Simulation summary

rMS-RPBEl run on InAlPAs (space group Pmm2), +1.5% uniaxial strain along [001], other dimensions held finished: E_strained − E_unstrained = 1.661 meV/atom, uniaxial stress (+ tensile, − compressive) = 1.455 GPa
DFT-LDA run on HfRuI6 (space group P-31m), +0.75% biaxial strain in the (0001) plane finished: E_strained − E_unstrained = 0.349 meV/atom, ⟨σ∥⟩ (tension positive) = 0.211 GPa
rigid-ion Morse (force field) run on hexagonal Gd2O3 (space group P-3m1), -2.4% biaxial strain in the (10-10) plane finished: E_strained − E_unstrained = -3.366 meV/atom, ⟨σ∥⟩ (tension positive) = 1.186 GPa
GGA-PBEsol run on ZnAl4As4S (space group R3m), +1.6% biaxial strain in the (0001) plane finished: E_strained − E_unstrained = 5.319 meV/atom, ⟨σ∥⟩ (tension positive) = 2.349 GPa
r2SCAN+D3(BJ) run on CdLa3O (space group Pm-3m), +2% uniaxial strain along [110] finished: E_strained − E_unstrained = 3.037 meV/atom, uniaxial stress (+ tensile, − compressive) = 1.861 GPa
DFT-LDA run on HP-bismuth trioxide, +0.8% biaxial strain in the (10-10) plane finished: E_strained − E_unstrained = 0.722 meV/atom, ⟨σ∥⟩ (tension positive) = 0.929 GPa
TM run on MgZnS2 (space group R3m), -1.5% biaxial strain in the (0001) plane finished: E_strained − E_unstrained = 3.922 meV/atom, ⟨σ∥⟩ (tension positive) = -2.073 GPa
r²SCAN run on SnGeO4 (space group I-4m2), -0.8% biaxial strain in the (001) plane finished: E_strained − E_unstrained = 1.456 meV/atom, ⟨σ∥⟩ (tension positive) = -2.208 GPa
r²SCAN run on zirconium germanate (space group Cmmm), +3% biaxial strain in the (001) plane, other dimensions held finished: E_strained − E_unstrained = 27.73 meV/atom, ⟨σ∥⟩ (tension positive) = 12.21 GPa
r2SCAN+D3(BJ) run on gallium(II) telluride (space group R-3m), -1.5% uniaxial strain along [11-20] finished: E_strained − E_unstrained = 1.577 meV/atom, uniaxial stress (+ tensile, − compressive) = -1.123 GPa
PET-OMAD-S+D3(BJ) (machine-learned potential) run on TeSeO6 (space group R-3), -1.2% uniaxial strain along [0001] finished: E_strained − E_unstrained = 0.985 meV/atom, uniaxial stress (+ tensile, − compressive) = -2.461 GPa
r²SCAN run on B3N2P (space group I-4m2), -1.5% biaxial strain in the (110) plane finished: E_strained − E_unstrained = 7.640 meV/atom, ⟨σ∥⟩ (tension positive) = -10.46 GPa